Task: estimate the r2SCAN+rVV10 result for F10 Sb1 Ta1 in P-1.
Answer: elastic stiffness constant C24 0.2 GPa, elastic stiffness constant C25 -1.4 GPa, elastic stiffness constant C26 -0.9 GPa, elastic stiffness constant C34 1.8 GPa, elastic stiffness constant C35 -0.3 GPa and elastic stiffness constant C36 0.4 GPa

Q: What does r2SCAN+rVV10 give for Cs2TiTe2Se in P-1?
A: The conduction-band effective mass is 48.00 m_0.